Simulation summary

Crystal	Case	Functional	Remark	²⁵Mg isotropic hyperfine coupling constant [MHz]	²⁵Mg axial hyperfine parameter b (A∥ = a + 2b) [MHz]
periclase (magnesium oxide)	B-F pair (B_{Mg}–F_{O}), charge +1, spin 1/2, about Cs symmetry, nucleus: Mg with 6 O at 2.04 to 2.11 Å and 1 B at 2.54 Å, 2.54 Å from the atom with the most spin, mean of 2 alike	DD-PBE0 on HSE06 geometries	the isotropic part lacks core polarization	-3.32	-0.16